Computed values

monoclinic SrScC$_{4}$ (C2/m) | GGA-PBEsol | mean distance d$_{avg}$ of the 10 nearest atoms from the Sc site: 2.489 Å